When Na3LiCu4S4 (space group C2/m) is calculated with r²SCAN, the volume is 17.0 A^3/atom.

We ran r²SCAN on ZrNbSiC (space group P-6m2) and found that its volume is 15.0 A^3/atom.

When InB5P3Sb3 (space group P3m1) is calculated with MS1, the volume is 17.1 A^3/atom.

We ran SevenNet-l3i5 (machine-learned potential) on MnFe3 (space group P63/mmc) and found that its volume is 10.7 A^3/atom.

When SrMgSb (space group I4/mmm) is calculated with HSE06, the volume is 29.6 A^3/atom.

When Sc5InN6 (space group Pmmm) is calculated with r²SCAN, the volume is 11.7 A^3/atom.

We ran HSE06 on LiGaSeS (space group I212121) and found that its volume is 21.6 A^3/atom.

When BaB2SiO6 (space group R-3) is calculated with PBEsol, the volume is 11.0 A^3/atom.